First-principles data

| crystal | symmetry | system | theory | remark | interstitial Ar–vacancy binding energy without zero-point correction (positive = attractive) [eV] | vacancy trap binding energy for the argon interstitial (attraction positive, r2SCAN ZPVE included) [eV] |
|---|---|---|---|---|---|---|
| TiAlN2 | I41/amd | Ar trapped at a vacancy of N, Ar next to 3 Al and 3 Ti and 10 N | r²SCAN+rVV10 on rescaled r²SCAN geometries | not checked against measurements; the small cell strains the interstitial, raising its energy | 6.09 | 6.09 |